Calculated properties

ZrF4 in the amorphous phase, reaction ZrI* + F* + HI(g) → ZrI2* + HF(g) at a top Zr atom (originally bonded to 6 F), lateral cell area of 1.39 nm²
functional: rev-vdW-DF2//r2SCAN+rVV10
remark: not checked against measurements; one site of one small amorphous model
reaction energy of the ligand's uptake: 0.79 eV

(-111) surface of β-ZrF4, reaction Zr(OCH3)2* + F* + CH3OH(g) → Zr(OCH3)3* + HF(g) at a top Zr atom (originally bonded to 6 F), lateral cell area of 1.80 nm²
functional: HSE06-D3(BJ)//r2SCAN+rVV10
remark: not checked against measurements; a state may be metastable
reaction energy of the ligand's uptake: 0.39 eV

InF3(01-12), reaction In(OH)* + F* + H2O(g) → In(OH)2* + HF(g) at a top In atom (originally bonded to 6 F), 1.17 nm² cell
functional: rev-vdW-DF2//r2SCAN+rVV10
remark: not checked against measurements
reaction energy of the ligand's uptake: 0.10 eV

F-covered monoclinic HfO2(-111), 18.3 F atoms/nm², reaction Hf(NMe3)* + NMe3(g) → Hf(NMe3)2* at a top Hf atom (originally bonded to 6 F; already out on the surface, 6.3 Å from its lattice site), on a reconstructed surface, cell area 1.31 nm²
functional: r2SCAN+rVV10
remark: not checked against measurements; includes a rearrangement of the surface; the surface has many rebuilt forms, and lower ones may exist; the surface is metastable, as it has a lower form
reaction energy of the ligand's uptake: -1.40 eV